When CH₄ adsorbed on the hydroxylated monoclinic HfO₂ (-111) surface (2.3 terminal OH/nm² and 2.3 bridging OH/nm²) (molecular adsorption, coverage 0.76 nm⁻²) is calculated with r²SCAN+rVV10, the shortest bond from adsorbate C to surface Hf is 3.14 Å and the largest change in C-H bond length on adsorption is 0.006 Å.

When a cerium dopant on a magnesium site in rock-salt MgO ([defect] = 1×10²⁰ cm⁻³, q = +2, ignoring scattering from mobile carriers) is calculated with PBEsol (partly with r²SCAN force constants) + T-matrix and Boltzmann transport (remark: the same calculation in r2SCAN missed its lab check on dopants that give free carriers; the defect's scattering is probably a little low), the mean phonon-defect scattering rate from the force-constant change alone (2 THz) is 0.34 ns⁻¹, the mean phonon-defect scattering rate from the force-constant change alone (3 THz) is 2.0 ns⁻¹, the mean phonon-defect scattering rate from the force-constant change alone (4 THz) is 7.0 ns⁻¹, the mean phonon-defect scattering rate from the force-constant change alone (6 THz) is 58 ns⁻¹, the mean phonon-defect scattering rate from the force-constant change alone (8 THz) is 140 ns⁻¹ and the mean phonon-defect scattering rate from the force-constant change alone (12 THz) is 240 ns⁻¹.